Calculated properties

BiSc3Te2 [#71]; the bands' velocities (r2SCAN, with PBEsol's spin-orbit correction); plasma energy in r2SCAN: 4.08 eV
YThN2 [P4/mmm]; r2SCAN; plasma energy in r2SCAN: 5.53 eV; resistivity at 300 K of a square wire 8 nm wide in r2SCAN: 27.4 μΩ cm; phonon-limited resistivity at 77 K by Ziman's formula in r2SCAN: 0.97 μΩ cm; Drude lifetime of the electrons at 300 K in r2SCAN: 12.2 fs; rise of the phonon-limited resistivity with temperature at 300 K in r2SCAN: 0.436 % per K; ratio of the highest to the lowest resistivity by direction in r2SCAN: 1.06